| compound | space group | system | method | remark | result | expt. |
|---|---|---|---|---|---|---|
| Rh₂Al₅ | No. 194 | Ag_{Rh} (9-fold site), 1 in 8 | AM05 | - | density of states within about 0.4 eV of the Fermi energy 0.253 states/eV per atom | - |
| Ta₄Ir₄Al₇Pb | No. 42 | close pair | HSEsol | - | density of states within about 0.4 eV of the Fermi energy 0.253 states/eV per atom | - |
| Pd8As2P | P-1 | neutral Pd vacancy (11-fold site), 33-atom cell | DFT (PBEsol) | - | density of states within about 0.4 eV of the Fermi energy 0.364 states/eV per atom | - |
| Mo₄Cr₅ | No. 139 | V_{Cr}× (14-fold site), 27-atom cell | DFT (PBEsol) | - | density of states within about 0.4 eV of the Fermi energy 0.817 states/eV per atom | - |
| Y₂PdAg | No. 123 | Yᵢ×, 32-atom cell | r2SCAN+SOC | - | density of states within about 0.4 eV of the Fermi energy 0.657 states/eV per atom | - |
| Ca₅Ag | No. 12 | V_{Ag}×, 36-atom cell | r2SCAN meta-GGA | - | density of states within about 0.4 eV of the Fermi energy 1.029 states/eV per atom | - |
| Sr₂Cu₆As₅ | No. 139 | V_{Cu}× (4-fold site), 26-atom cell | r2SCAN+SOC | - | density of states within about 0.4 eV of the Fermi energy 0.261 states/eV per atom | - |
| Zr₅Te₆ | No. 164 | - | HSE06 hybrid DFT | - | density of states within about 0.4 eV of the Fermi energy 0.436 states/eV per atom | - |
| CuAl2-type iron distannide | - | - | HSE06 hybrid DFT | not the ground state | density of states within about 0.4 eV of the Fermi energy 0.356 states/eV per atom; electron spin polarization in an energy window around E_F -0.74 %; largest atomic spin magnetic moment 2.954 μ_B | ordered moment = 1.6 μB (tetragonal, for Fe, neutron diffraction) |
| Ti₂SnS₆ | No. 162 | Bi_{Ti}, 1 in 6 | rev-vdW-DF2 | - | density of states within about 0.4 eV of the Fermi energy 0.342 states/eV per atom | - |
| TiNb₂Mo₃ | No. 123 | Ta_{Nb}, 1 in 8 | BEEF-vdW | - | density of states within about 0.4 eV of the Fermi energy 1.096 states/eV per atom | - |
| LaRh₂Zn₃ | No. 191 | La_{Rh}×, 36-atom cell | r2SCAN+SOC | - | density of states within about 0.4 eV of the Fermi energy 0.517 states/eV per atom | - |